The reaction O-AlMeCl* + H2O → O-AlCl(OH)* + CH4 (co-reactant's ligand exchange; following O-H* + AlMe2Cl → O-AlMeCl* + CH4; the grafted Al is bonded to one O and one OH of the surface) on hydroxylated (101) surface of α-cristobalite SiO2, 4.9 OH nm⁻², all single silanols (surface cell area 1.63 nm²) was studied in transition-state theory on ωB97M-V//r2SCAN+rVV10 (remark: r2SCAN+rVV10 missed its lab check on barriers), where its log10 of the rate constant in s⁻¹ from the adsorbed state at 400 °C equals 2.7.

The reaction Br* + H* → HBr(g) (recombinative desorption) at the two atoms of one dimer (Si-Br and Si-H) on otherwise H-passivated Si(001)-2×1 surface (surface cell area 2.36 nm²) was studied in transition-state theory on r2SCAN+rVV10 (remark: this method missed its lab check on barriers; a lower path may exist; the products lie above the transition state), where its log10 of the rate coefficient for crossing the barrier, in s⁻¹, at 400 °C equals -7.9, its log10 of the rate coefficient for crossing the barrier, in s⁻¹, at 600 °C equals -2.8, its log10 of the rate coefficient for crossing the barrier, in s⁻¹, at 800 °C equals 0.5 and its log10 of the rate coefficient for crossing the barrier, in s⁻¹, at 1000 °C equals 2.7.

The reaction Si2H6(g) → SiH3* + SiH3* (dissociative adsorption; the two halves go to the two atoms of one dimer) at whichever two nearby dimer atoms give the lowest path (bare Ge and bare Ge) on clean Si(001)-2×1, with its top three layers of Ge (2.36 nm² cell) was studied in transition-state theory on HSE06-D3(BJ)//r2SCAN+rVV10 (remark: r2SCAN+rVV10 missed its lab check on barriers), where its log10 of the rate constant in s⁻¹ from the adsorbed state at 800 °C equals 7.3 and its log10 of the rate constant in s⁻¹ from the adsorbed state at 1000 °C equals 8.1.